Calculated properties

Calculations on AuAlO2 (space group P63/mmc) (on the lattice of AuGaO2) with DFT-PBE yield a mean nearest-neighbour (NN) spacing of 2.041 Å and a ⟨d⟩ from the Al site to its 6 NNs of 1.999 Å.
With DFT-PBE, we obtain for Al3PAs2 (space group P3m1) (on the lattice of Ga3PAs2) a mean nearest-neighbour (NN) spacing of 2.434 Å and a ⟨d⟩ from the Al site to its 4 NNs of 2.453 Å.
Calculations on double perovskite MgLa₂TiO₆ (+1.6% strain along the [100] axis, no transverse cell relaxation) with DFT-PBEsol yield a mean nearest-neighbour (NN) spacing of 2.062 Å, a minimum first-shell coordination distance d_min of La of 2.397 Å and a d_max from La to its first coordination shell of 2.797 Å.
With rev-vdW-DF2, we obtain for In7GaTeSe7 (space group P3m1) (+4.5% shear strain between [11-20] and [1-100]) a mean nearest-neighbour (NN) spacing of 2.658 Å, a minimum first-shell coordination distance d_min of In of 2.633 Å and a d_max from In to its first coordination shell of 2.818 Å.
Calculations on AlNO₄ (space group P3₁21) ([0001], [1-100] shear strain component = +3%) with DFT (r2SCAN) yield a mean nearest-neighbour (NN) spacing of 1.437 Å, a minimum first-shell coordination distance d_min of O of 1.365 Å and a d_max from O to its first coordination shell of 1.376 Å.
Calculations on rock-salt YAs (space group Fm-3m) (on the lattice of ErAs) with DFT-PBEsol yield a mean nearest-neighbour (NN) spacing of 2.864 Å and a ⟨d⟩ from the Y site to its 6 NNs of 2.864 Å.
With DFT-PBE, we obtain for Ni₆AlGe (space group P4/mmm) ([001], [110] shear strain component = +1.2%) a mean nearest-neighbour (NN) spacing of 2.515 Å, a minimum first-shell coordination distance d_min of Ge of 2.515 Å and a d_max from Ge to its first coordination shell of 2.539 Å.
With DFT-PBEsol, we obtain for Ni₂GeSi (space group P2₁/m) ((001) plane strained biaxially by +2%, remaining dimensions unchanged) a mean nearest-neighbour (NN) spacing of 2.315 Å, a minimum first-shell coordination distance d_min of Ge of 2.352 Å and a d_max from Ge to its first coordination shell of 2.840 Å.
Calculations on Pb₂LaTaO₆ (space group C2/m) (keeping the Ba₂LaTaO₆ lattice) with DFT-PBEsol yield a mean nearest-neighbour (NN) spacing of 2.162 Å and a ⟨d⟩ from the Pb site to its 5 NNs of 2.608 Å.
With DFT (LDA), we obtain for NbVGa₆ (space group C2/m) ([100], [010] shear strain component = +2.25%) a mean nearest-neighbour (NN) spacing of 2.587 Å, a minimum first-shell coordination distance d_min of Ga of 2.555 Å and a d_max from Ga to its first coordination shell of 2.879 Å.
Calculations on InAlPSb (space group P3m1) (+2% biaxial strain in the (10-10) plane, other dimensions held) with DFT-PBE yield a mean nearest-neighbour (NN) spacing of 2.614 Å, a minimum first-shell coordination distance d_min of P of 2.548 Å and a d_max from P to its first coordination shell of 2.624 Å.
Calculations on ThCr₂B₆ (space group Immm) (-3% strain along the [001] axis, no transverse cell relaxation) with DFT (r2SCAN) yield a mean nearest-neighbour (NN) spacing of 1.922 Å, a minimum first-shell coordination distance d_min of Th of 2.818 Å and a d_max from Th to its first coordination shell of 3.510 Å.
With DFT-PBE, we obtain for Ba₂ZrTiO₆ (space group P4/mmm) ((001) plane strained biaxially by +2%, remaining dimensions unchanged) a mean nearest-neighbour (NN) spacing of 2.233 Å, a minimum first-shell coordination distance d_min of Ba of 2.954 Å and a d_max from Ba to its first coordination shell of 2.970 Å.
Calculations on tungsten trioxide (WO₃) (space group Pm-3m) (-3% strain along the [110] axis, no transverse cell relaxation) with DFT-PBEsol yield a mean nearest-neighbour (NN) spacing of 1.879 Å, a minimum first-shell coordination distance d_min of O of 1.872 Å and a d_max from O to its first coordination shell of 1.901 Å.
With DFT-PBEsol, we obtain for NaAgO₂ (space group C2/m) ([010], [100] shear strain component = +4.5%) a mean nearest-neighbour (NN) spacing of 2.092 Å, a minimum first-shell coordination distance d_min of Na of 2.370 Å and a d_max from Na to its first coordination shell of 2.451 Å.
Calculations on Sc₂LuAlO₆ (space group R3) (keeping the Sc₂BiAlO₆ lattice) with DFT-PBE yield a mean nearest-neighbour (NN) spacing of 2.047 Å and a ⟨d⟩ from the Lu site to its 3 NNs of 2.181 Å.
With rev-vdW-DF2, we obtain for VPt₂S₃Se₃ (space group P3m1) (keeping the SnPt₂S₃Se₃ lattice) a mean nearest-neighbour (NN) spacing of 2.490 Å and a ⟨d⟩ from the V site to its 6 NNs of 2.564 Å.
Calculations on a 2D sheet of HfTeSe₂ (keeping the HfTeS₂ lattice) with DFT-PBE yield a mean nearest-neighbour (NN) spacing of 2.666 Å, an out-of-plane distance between the outermost atoms of 7.147 Å and a ⟨d⟩ from the Se site to its 4 NNs of 2.715 Å.
With DFT-PBEsol, we obtain for Ga2PAs (space group Pmn21) (+2% biaxial strain in the (001) plane, other dimensions held) a mean nearest-neighbour (NN) spacing of 2.405 Å, a minimum first-shell coordination distance d_min of As of 2.462 Å and a d_max from As to its first coordination shell of 2.482 Å.
With DFT-PBEsol, we obtain for Fe3Sn (space group P63/mmc) (on the lattice of Fe3Ge) a mean nearest-neighbour (NN) spacing of 2.434 Å and a ⟨d⟩ from the Sn site to its 12 NNs of 2.566 Å.
Calculations on RuNbO₄ (space group Cmmm) ([001], [010] shear strain component = +2.25%) with DFT-PBE yield a mean nearest-neighbour (NN) spacing of 2.013 Å, a minimum first-shell coordination distance d_min of O of 2.006 Å and a d_max from O to its first coordination shell of 2.047 Å.
Calculations on HfTi₃Si₈ (space group C222) ((001) plane strained biaxially by +2%, remaining dimensions unchanged) with DFT-PBEsol yield a mean nearest-neighbour (NN) spacing of 2.579 Å, a minimum first-shell coordination distance d_min of Hf of 2.669 Å and a d_max from Hf to its first coordination shell of 2.898 Å.
With DFT-PBE, we obtain for Pd5Cu2 (space group C2/m) (+5.4% shear strain between [100] and [010]) a mean nearest-neighbour (NN) spacing of 2.619 Å, a minimum first-shell coordination distance d_min of Pd of 2.592 Å and a d_max from Pd to its first coordination shell of 2.870 Å.
With rev-vdW-DF2, we obtain for PbCr₂SiO₆ (space group P4mm) (keeping the PbCr₂GeO₆ lattice) a mean nearest-neighbour (NN) spacing of 1.903 Å and a ⟨d⟩ from the Si site to its 4 NNs of 2.110 Å.
Calculations on WMoSTe₃ (space group P3m1) ([11-20], [0001] shear strain component = +1.2%) with rVV10 yield a mean nearest-neighbour (NN) spacing of 2.663 Å, a minimum first-shell coordination distance d_min of Te of 2.743 Å and a d_max from Te to its first coordination shell of 2.769 Å.
With DFT-PBEsol, we obtain for GeSb2Se4 (space group R-3m) (+2.25% shear strain between [11-20] and [0001]) a mean nearest-neighbour (NN) spacing of 2.740 Å, a minimum first-shell coordination distance d_min of Sb of 2.791 Å and a d_max from Sb to its first coordination shell of 2.820 Å.
Calculations on tellurium-I ((0001) plane strained biaxially by +2%, remaining dimensions unchanged) with PBE+D3(BJ) (remark: doubtful) yield a mean nearest-neighbour (NN) spacing of 2.927 Å, a minimum first-shell coordination distance d_min of Te of 2.927 Å and a d_max from Te to its first coordination shell of 2.927 Å.
Calculations on SrAl2TiO6 (space group P4/mmm) (on the lattice of SrAl2ZrO6) with DFT-PBEsol yield a mean nearest-neighbour (NN) spacing of 1.976 Å and a ⟨d⟩ from the Ti site to its 12 NNs of 2.489 Å.
With DFT-PBEsol, we obtain for a sheet of TaMoS2Se2 (+0.5% biaxial strain in its plane) a mean nearest-neighbour (NN) spacing of 2.453 Å, an out-of-plane distance between the outermost atoms of 3.296 Å, a minimum first-shell coordination distance d_min of Ta of 2.439 Å and a d_max from Ta to its first coordination shell of 2.587 Å.
With rev-vdW-DF2, we obtain for molybdomenite (lead selenite) (+1% strain along the [100] axis, no transverse cell relaxation) a mean nearest-neighbour (NN) spacing of 1.892 Å, a minimum first-shell coordination distance d_min of Se of 1.721 Å and a d_max from Se to its first coordination shell of 1.743 Å.
With DFT-PBE, we obtain for tantalum pentoxide (Ta₂O₅) (space group Cmmm) (+2% strain along the [010] axis, no transverse cell relaxation) a mean nearest-neighbour (NN) spacing of 1.958 Å, a minimum first-shell coordination distance d_min of Ta of 1.933 Å and a d_max from Ta to its first coordination shell of 2.280 Å.
Calculations on In₂ScAlN₄ (space group Pm) (keeping the In₂GaAlN₄ lattice) with DFT-PBEsol yield a mean nearest-neighbour (NN) spacing of 1.971 Å and a ⟨d⟩ from the Sc site to its 4 NNs of 2.058 Å.